DFT results

With Boltzmann equation in r2SCAN, we obtain for Cu2GaAlSe4 (I-4) a fraction of the phonon thermal conductivity carried by interband tunneling at 300 K (r2SCAN BTE) of 1.46 %, a ratio of κL in the most conductive direction to that in the least conductive at 300 K (Boltzmann transport, r²SCAN) of 1.00, a lowest principal lattice thermal conductivity at 300 K from the phonon Boltzmann equation with r2SCAN force constants of 6.78 W/m-K, an average frequency-normalised phonon linewidth at 300 K (Boltzmann transport, r2SCAN) of 1.74 % and an orientationally averaged κ_lat at 300 K from r2SCAN of 6.79 W/m-K.